Compound	Space group	System	Functional	Remark	Substitutional energy [eV]
Zn3Ta2O8	C2/c	Hg substituting for Zn (site 2 of 2), 1 in 6	DFT (PBEsol)	-	2.78
ScPt$_{2}$Zn$_{3}$	P6/mmm	point defect $\mathrm{Ti_{Sc}}$, substitution level 1/6	r2SCAN meta-GGA	-	1.19
Co$_{3}$Se$_{4}$O$_{10}$Cl$_{2}$	C2/m	point defect $\mathrm{Li_{Co}}$ (site 1 of 2), substitution level 1/6	DFT (PBEsol)	-	-2.89
CuPd6AuSn4	P-3m1	Ag substituting for Au, 1 in 4	PET-OMAD-S (machine-learned potential)	-	-0.03
Cu$_{2}$ZnSiS$_{4}$ (copper zinc silicon sulfide)	Pc	point defect $\mathrm{Pb_{Cu}}$ (site 2 of 2), substitution level 1/8	DFT (PBEsol)	-	2.44
Ga$_{6}$P$_{5}$As	P31m	point defect $\mathrm{N_{P}}$ (site 1 of 2), substitution level 1/15	DFT-LDA	doubtful: it includes the strain energy of another functional's geometry	0.53
corundum-type titanium sesquioxide	R-3c	point defect $\mathrm{C_{O}}$, substitution level 1/24	MACE-MPA-0 (machine-learned potential)	-	4.34
epsilon-Fe$_{5}$Al$_{8}$	-	point defect $\mathrm{Ni_{Al}}$ (11-fold site), substitution level 1/16	DFT (PBEsol)	-	-0.31
Ba$_{2}$IrPt$_{3}$Ge$_{4}$	P-4m2	point defect $\mathrm{Sr_{Ba}}$, substitution level 1/8	r2SCAN meta-GGA	-	-0.24
Ti$_{3}$S$_{4}$Se$_{2}$	P3m1	point defect $\mathrm{As_{Se}}$ (site 2 of 2), substitution level 1/8	SG4	doubtful: it includes the strain energy of another functional's geometry	1.54
Sr$_{2}$SnO$_{4}$ (strontium orthostannate)	P4$_{2}$/ncm	point defect $\mathrm{Na_{Sn}}$, substitution level 1/4	HSE06 hybrid DFT	doubtful: it includes the strain energy of another functional's geometry	7.48
HfZr$_{3}$N$_{4}$	P4/mmm	point defect $\mathrm{F_{N}}$ (next to 6 Zr), substitution level 1/16	r2SCAN meta-GGA	-	0.62
A15 trimolybdenum silicide	Pm-3n	point defect $\mathrm{Al_{Mo}}$, substitution level 1/24	DFT (PBEsol)	-	0.86
Ga$_{2}$S$_{2}$Te	I4$_{1}$md	point defect $\mathrm{Se_{Te}}$, substitution level 1/6	BEEF-vdW	doubtful: it includes the strain energy of another functional's geometry	-0.32
Pd20Te7	R-3	Cu substituting for Pd (site 3 of 4), 1 in 20	HSE06 hybrid DFT	-	0.54
Rh (rhodium metal)	-	point defect $\mathrm{Ru_{Rh}}$, substitution level 1/27	PET-OMat-S (machine-learned potential)	-	-0.01
SrCa$_{2}$Ga$_{2}$	I4/mmm	point defect $\mathrm{Ba_{Sr}}$, substitution level 1/5	r2SCAN meta-GGA	-	-0.02
coesite (silicon dioxide)	C2/c	point defect $\mathrm{Bi_{Si}}$ (site 2 of 2), substitution level 1/8	HSE06 hybrid DFT	-	8.06
In$_{3}$Ga$_{2}$AlN$_{6}$	P2	point defect $\mathrm{C_{N}}$ (next to 2 Ga and 2 In), substitution level 1/12	r2SCAN meta-GGA	-	3.36
Ga$_{3}$AlP$_{4}$	I2$_{1}$2$_{1}$2$_{1}$	point defect $\mathrm{Pb_{Al}}$, substitution level 1/4	optB88-vdW	doubtful: it includes the strain energy of another functional's geometry	3.05
Ta$_{2}$GaC MAX phase	P6$_{3}$/mmc	point defect $\mathrm{Pb_{Ta}}$, substitution level 1/16	HSE06 hybrid DFT	-	5.66
calcium metagermanate wollastonite	-	point defect $\mathrm{Pt_{Ge}}$ (site 2 of 3), substitution level 1/6	r2SCAN+rVV10	doubtful: it includes the strain energy of another functional's geometry	6.21
Cr3Si-type V$_{3}$Pt	-	point defect $\mathrm{Pb_{V}}$, substitution level 1/24	HSE06 hybrid DFT	doubtful: the cell isn't fully relaxed	2.04
NiAs-type SnCu	P6$_{3}$/mmc	point defect $\mathrm{Ti_{Sn}}$, substitution level 1/16	DFT (PBEsol)	-	0.98